Simulation summary

With SCAN+rVV10, we obtain for Mg substituting for Sr in tetragonal SrHfO3 in I4/mcm (1 in 6) (remark: doubtful: it includes the strain energy of another functional's geometry) a ΔE_sub of 3.06 eV.
Calculations on In substituting for W (site 2 of 2) in TaNbW2Se8 in P3m1 (1 in 8) with LDA (remark: doubtful: it includes the strain energy of another functional's geometry) yield a ΔE_sub of 4.15 eV.
With r2SCAN, we obtain for Cl substituting for Se (next to 2 Mo and 1 Sn) in a sheet of SnMoSe4 (1 in 24) a ΔE_sub of -0.91 eV.
Calculations on a Ru_{Fe} center in L12 FePd3 in Pm-3m, #221 (1 in 8) with r2SCAN (remark: doubtful: it includes the strain energy of another functional's geometry) yield a ΔE_sub of 1.05 eV.
Calculations on a Pt_{Ga} center in rock-salt GaN (1 in 27) with MS0 (remark: doubtful: it includes the strain energy of another functional's geometry) yield a ΔE_sub of 2.92 eV.
With r2SCAN, we obtain for Re substituting for V in CV2 in P-3m1 (1 in 18) a ΔE_sub of 0.52 eV.
Calculations on a Se_{S} center (site 1 of 3) in Y3CuSiS7 in P63, #173 (1 in 28) with HSE06 (remark: doubtful: it includes the strain energy of another functional's geometry) yield a ΔE_sub of 0.39 eV.
With r2SCAN, we obtain for a Pd_{Pt} center in Pt2NiAl3 in P-4m2, #115 (1 in 8) a ΔE_sub of 0.93 eV.
With r2SCAN, we obtain for an Au_{Rh} center in IrRh3 in Pm-3m, #221 (1 in 24) a ΔE_sub of 0.91 eV.
With MACE-MPA-0 (machine-learned potential), we obtain for Ga substituting for Ta in TaB2 in P-3m1 (1 in 18) a ΔE_sub of 3.77 eV.
With r2SCAN+D3(BJ), we obtain for a Sb_{Sn} center in HfTaSn2S8 in C2/m, #12 (1 in 4) a ΔE_sub of 1.26 eV.
With SevenNet-0 (machine-learned potential), we obtain for a Fe_{Ru} center in Ru2Co in P-3m1, #164 (1 in 18) a ΔE_sub of 0.13 eV.
With r2SCAN, we obtain for a Sn_{Tl} center (10-fold site) in Sr5Tl3 in Fmmm, #69 (1 in 12) a ΔE_sub of -0.88 eV.
Calculations on an Ag_{Pt} center in Pt3In2 in P63/mmc, #194 (1 in 24) with PBEsol yield a ΔE_sub of 0.72 eV.
Calculations on a Nb_{Hf} center in HfZrSn in P31m, #157 (1 in 9) with r2SCAN yield a ΔE_sub of 0.39 eV.
Calculations on Bi substituting for Sn (site 1 of 2) in SnSi3C2Ge2 in Pm (1 in 4) with r2SCAN yield a ΔE_sub of 1.75 eV.
Calculations on a Pd_{Pt} center in MgTiIrPt in I-4m2, #119 (1 in 8) with OFR2 (remark: doubtful: it includes the strain energy of another functional's geometry) yield a ΔE_sub of 0.62 eV.
Calculations on a N_{S} center (next to 2 Hf and 1 V) in Hf2ZrVS8 in P2/m, #10 (1 in 16) with r2SCAN (remark: doubtful: it includes the strain energy of another functional's geometry) yield a ΔE_sub of 0.86 eV.
Calculations on a Zn_{In} center (next to 4 As) in In3Ga3As5Sb in Pmm2, #25 (1 in 6) with mBEEF (remark: doubtful: it includes the strain energy of another functional's geometry) yield a ΔE_sub of 0.55 eV.
Calculations on a Ge_{Si} center (5-fold site) in Mg5Si3 in Fmmm, #69 (1 in 12) with HSE06 yield a ΔE_sub of -0.21 eV.
With r2SCAN, we obtain for Re substituting for Ta (site 3 of 3) in TaSe2 in P-6m2 (1 in 12) (remark: doubtful: it includes the strain energy of another functional's geometry) a ΔE_sub of 1.14 eV.
With r2SCAN, we obtain for a Si_{Ga} center in ScCu9Ga2 in R-3m, #166 (1 in 8) a ΔE_sub of 0.61 eV.
Calculations on Cd substituting for Sc (site 2 of 2) in Sc2PbHfO6 in R3 (1 in 8) with r2SCAN yield a ΔE_sub of 7.60 eV.
With r2SCAN, we obtain for a Mg_{V} center in LiVSe2 in R3m, #160 (1 in 7) (remark: doubtful: the cells may be in different spin or electronic states, so their differences needn't come from the stated change) a ΔE_sub of -1.31 eV.